Calculated properties

At the HSE06@PBE level, AgAuF4 (silver tetrafluoroaurate) (space group No. 140) (remark: doubtful) shows a computed widest gap near the Fermi level of 2.764 eV.

At the PBE level, a neutral O interstitial in Pb2F2ClBr (space group No. 99) (24-atom simulation cell) shows a computed widest gap near the Fermi level of 2.685 eV and a computed gap between filled and empty levels of 2.685 eV.

At the HSE03 level, a neutral Ga antisite on the In site (site 2 of 4) in In4Al3GaSe12 (space group No. 146) (40-atom simulation cell) shows a computed widest gap near the Fermi level of 0.259 eV and a computed gap between filled and empty levels of 0.259 eV.

According to r2SCAN, an Ag substitutional on Cu (site 2 of 2) in MgCuO2 (space group No. 11) (site fraction 1/8) has a computed widest gap near the Fermi level of 1.256 eV and a computed gap between filled and empty levels of 0.000 eV.

According to PBE, a neutral Y-on-La antisite in LaYAl2O6 (space group Imm2) (60-atom cell) has a computed widest gap near the Fermi level of 4.228 eV and a computed gap between filled and empty levels of 4.228 eV.

At the HSE06 level, a neutral Hf vacancy in Y2Hf2O7 (space group C2/m) (33-atom cell) (remark: doubtful) shows a computed widest gap near the Fermi level of 2.510 eV.

According to HSE06, Ga substituting for Si in Mg2SiO4 (space group Fd-3m) (25% Ga) has a computed widest gap near the Fermi level of 5.615 eV, a computed gap between filled and empty levels of 0.000 eV, a net spin moment of the cell of 1 μB and a largest spin moment on one atom of 0.199 μB. In the lab, undoped Mg2SiO4 (forsterite, Pnma) shows a band gap of 7.8 eV.

According to LDA, a neutral S antisite on the Ge site (site 2 of 3) in SnGe3SSe3 (space group No. 6) (32-atom simulation cell) has a computed widest gap near the Fermi level of 0.484 eV and a computed gap between filled and empty levels of 0.484 eV.